Simulation summary

MACE-MPA-0 (machine-learned potential) gives BaCu2S2 (I4/mmm, no. 139) (sheared by +3.6% between the [001] and [100] axes) an E_strained − E_unstrained of 1.565 meV/atom and a shear stress τ of 0.704 GPa. DFT (PBEsol) gives Ag2ZnSiSe2Te2 (C2, no. 5) (+2% uniaxial deformation along [100], cell otherwise fixed) an E_strained − E_unstrained of 2.188 meV/atom and a σ (uniaxial, tension positive) of 1.531 GPa. r2SCAN+D3(BJ) predicts that SiSe2 (silicon(IV) selenide) (P-3m1, no. 164) (uniaxially strained by -2% along [11-20]) has an E_strained − E_unstrained of 4.680 meV/atom and a σ (uniaxial, tension positive) of -3.541 GPa. PET-MAD-S 1.6 (machine-learned potential) gives TlPtBiO6 (P312) (+1.6% biaxial strain in the (10-10) plane, other dimensions held) an E_strained − E_unstrained of 5.745 meV/atom and an average in-plane normal stress (+ tensile, − compressive) of 4.140 GPa. DFT (r2SCAN) gives CaGa4O7 (C2/c, no. 15) (sheared by +1.5% between the [100] and [010] axes) an E_strained − E_unstrained of 0.243 meV/atom and a shear stress τ of 0.339 GPa. r2SCAN+D3(BJ) gives C4H5N3O5 (P-1, no. 2) (-1.5% biaxial strain parallel to (001)) an E_strained − E_unstrained of 0.524 meV/atom and an average in-plane normal stress (+ tensile, − compressive) of -0.640 GPa. PET-OMAD-S (machine-learned potential) predicts that Zr4Pd4In2BiSb (I-4, no. 82) (+1.5% biaxial strain parallel to (001)) has an E_strained − E_unstrained of 5.190 meV/atom and an average in-plane normal stress (+ tensile, − compressive) of 2.578 GPa. PET-OMat-S+D3(BJ) (machine-learned potential) predicts that gray As (R-3m) (+2.4% biaxial strain in the (0001) plane) has an E_strained − E_unstrained of 10.02 meV/atom and an average in-plane normal stress (+ tensile, − compressive) of 3.179 GPa.